DFT results

According to DFT (PBEsol), MoSi₄W(010) [Cmmm] (3.9 Å film) has a workfunction of 4.49 eV. According to DFT (PBEsol), a (0001)-oriented film of Hf₃Sc (about 10 Å thick, with Zr for the outermost Hf) has a workfunction of 4.17 eV. According to vdW-DF2, Al₂CoNi(001) [P2₁] (9.1 Å film) has a workfunction of 4.35 eV. As measured, LiCoO2 (R-3m) has a work function of 4.36 eV (p-type). According to DFT (PBE), the (11-20) surface of layered LiCoO2 [R-3m] (5.7 Å film) has a workfunction of 4.39 eV. At the DFT (PBEsol) level, the (010) surface of VCo2NiSi2 [P21/m] (3.5 Å film) shows a workfunction of 4.72 eV. According to DFT (PBEsol), As₂BaCu₂(100) [I4/mmm] (6.3 Å film) has a workfunction of 3.85 eV. According to DFT (PBE), the (11-20) surface of InPb [R-3m] (10.5 Å film) has a workfunction of 3.80 eV. According to DFT (PBE), Al₂Cu₃(100) [C2/m] (7.1 Å film) has a workfunction of 4.40 eV. At the AM05 level, InNi₂Sb(100) [Pmn2₁] (3.8 Å film) shows a workfunction of 4.10 eV. According to r2SCAN meta-GGA, CoNi₂Si₆(100) [Immm] (3.8 Å film) has a workfunction of 4.69 eV. In experiments on Co (fcc, Fm-3m), the work function is 5 eV. According to PW91, fcc Co(001) (15.6 Å film) has a workfunction of 4.28 eV. At the optB88-vdW level, the (110) surface of FeNiS4 [P2/m] (8.1 Å film) (remark: doubtful) shows a workfunction of 4.74 eV.